Simulation summary

compound; space group; system; theory; remark; result
α-cristobalite SiO2(101) (4.9 single silanols/nm²); -; ordered monolayer of the aminosilane C10H12F5NSi (O-H* + R-SiMe2(NMe2) → O-SiMe2R* + HNMe2, R = pentafluorophenyl), coverage 2.45 molecules nm⁻², 2 per surface cell; optB88-vdW on rev-vdW-DF2 geometries; not checked against measurements; average reaction energy per adsorbate (uncoated surface and gas as reference, negative = favourable) -1.27 eV
Si28B6P4O75 model of BPSG with three B and two P for every 14 Si; -; one CO molecule; transition-state theory on rev-vdW-DF2 on r2SCAN+rVV10 geometries; "not checked against measurements; the glass is a bond-switching model; uncertain by an order of magnitude or more; a real film may be far more permeable; in some cells what the saddle joins is unconfirmed, or the top is approximate, as no saddle converged"; "5-cell median of log₁₀ permeability at 25 °C in the dilute limit, with permeability in mol·m/(m²·s·Pa) -30.1; 5-cell median of log₁₀ permeability at 200 °C in the dilute limit, with permeability in mol·m/(m²·s·Pa) -24.6; 5-cell median of log₁₀ permeability at 400 °C in the dilute limit, with permeability in mol·m/(m²·s·Pa) -21.8; 5-cell median of log₁₀ permeability at 900 °C in the dilute limit, with permeability in mol·m/(m²·s·Pa) -18.8"
wurtzite Al0.75Sc0.25N with B on 8.33% of the cation sites; -; (0001) film at +1% biaxial strain, one quasi-random Al32Sc12B4N48 cell; PBEsol; not checked against measurements; piezoelectrically stiffened longitudinal sound velocity along the c axis 8.82 km s⁻¹
(0001) surface of β-Si3N4 with 6.0 OH and 6.0 NH groups per square nanometre; -; reaction O-H* + HfCl4 → O-HfCl3* + HCl, at a gas pressure of 10 Pa, in a 1.50 nm² simulation cell; transition-state theory on HSE06-D3(BJ)//r2SCAN+rVV10; "r2SCAN+rVV10 missed its lab check on sticking probabilities; a lower path may exist; includes a surface proton's move; the slab has a lower form"; "Arrhenius activation energy of the surface reaction starting from the adsorbed state at 250 °C 1.63 eV; common logarithm of the forward reaction rate coefficient (per second, from the adsorbed state) at 250 °C -3.4"
LuSi; Cmcm; interstitial Si, in an open site, not as a dumbbell, lowest such form found; r²SCAN; -; "relaxation volume in a 96-site supercell 18.4 Å3; Q_Bader(Si_i) -1.10 e"
reaction MoO2(acac)2* + O* → MoO2(CH3C(O)CHC(CH2)O)(acac)* + OH* on Mo(111); -; acac: acetylacetonate; harmonic transition-state theory on RPBE//rev-vdW-DF2; -; "log10(kf/s⁻¹) at 200 °C, per site at unit coverages 6.9; log10(kf/s⁻¹) at 300 °C, per site at unit coverages 7.9; log10(kf/s⁻¹) at 400 °C, per site at unit coverages 8.6; log10(k_rev/s⁻¹) at 300 °C, per site at unit coverages 4.5"
Heusler Cu2GaSc; -; geometry optimized at the r²SCAN level; PBEsol + Boltzmann transport with a constant mean free path; not checked against measurements; "relative resistivity change in a transverse magnetic field (orbital effect, averaged over three axes, B times mean free path of 100 T nm) 0.75 %; relative resistivity change in a transverse magnetic field (orbital effect, averaged over three axes, B times mean free path of 1000 T nm) 39 %; orbital magnetoresistance with field parallel to current (average of three axes, B times mean free path = 100 T nm) 0.24 %; orbital magnetoresistance with field parallel to current (average of three axes, B times mean free path = 1000 T nm) 5.3 %"
clean (100)-oriented TiN surface; -; "reaction [C6H6N]* + Ru(EtCp)2 → EtCp* + [C6H6N]Ru(EtCp)* (Ru(EtCp)2 = bis(ethylcyclopentadienyl)ruthenium) at a full inhibitor layer of aniline (bound by aniline → C6H6N* + ½ H2; 4.5 per nm²), less one molecule per cell,, 1.78 nm² supercell"; r2SCAN+rVV10; "not checked against measurements; a lower path may exist; from a constrained structure, not a true saddle"; transition-state energy relative to the separated reactants 4.18 eV
B-tantala; C2/c; Ru interstitial defect; r2SCAN with HSE06 band edges; "a lower state may be missing; less sure for a partly filled d or f shell; an unsure finite-size correction; the host's gap is unsure"; "(5+/4+) thermodynamic transition level above the valence band edge 1.63 eV; (5+/4+) thermodynamic transition level below the conduction band edge 3.11 eV"
gaseous As(vinyl)3; -; -; PBE0-D3(BJ); -; "μ 0.83 D; orbital energy of the HOMO -6.75 eV; computed HOMO-LUMO energy gap 6.10 eV; zero-point vibrational energy 333.9 kJ/mol; S°(298 K) 405 J/(mol K); harmonic vibrational frequency of the most intense IR band 619 cm-1"
sixth transition state in the aqueous cleavage of the Si-N bond of Si(NH2)2F-NHSiH3 (a cluster model of silicon nitride) by water (helped by H2SO4); -; "3 further explicit waters, etchant at 1 mol/L, its parts already together, associative path; at this point: Si-O breaks"; ωB97M-V/SMD//B3LYP-D4; -; "Si(central)–N(leaving) Wiberg index 0.58; charge of the central Si in Knizia's intrinsic atomic orbital scheme 1.86 e; charge of the departing N atom in the intrinsic atomic orbital basis -0.96 e"
process e⁻ + Rh(C2H4)2 → Rh(C2H4)⁻ + C2H4 (DEA, gas phase); -; -; PBE0-D3(BJ)//ωB97X-D3(BJ); not checked against measurements; thermodynamic threshold energy at 0 K 1.05 eV